1. CuGeAsS [R3m]: DFT (r2SCAN) formation enthalpy -0.28 eV atom⁻¹
2. SnGeSeTe [Cc]: DFT (LDA) (remark: doubtful: it includes the strain energy of another functional's geometry) formation enthalpy -0.26 eV atom⁻¹
3. Pd₄Au₅ [I4/mmm]: DFT-PBEsol formation enthalpy -0.08 eV atom⁻¹
4. NiAu2In [I4/mmm]: BEEF-vdW (remark: doubtful: it includes the strain energy of another functional's geometry) formation enthalpy 0.00 eV atom⁻¹
5. TiNi₄P₂ [P4₂/mnm]: PET-OMat-S (machine-learned potential) formation enthalpy -0.70 eV atom⁻¹
6. FeCo7Ni2 [P3m1]: DFT (r2SCAN) formation enthalpy -0.01 eV atom⁻¹
7. BaMgO₂ [P4/nmm]: OFR2 formation enthalpy -2.69 eV atom⁻¹
8. Pt₇AlGe₂ [I4/mmm]: MACE-MPA-0 (machine-learned potential) formation enthalpy -0.53 eV atom⁻¹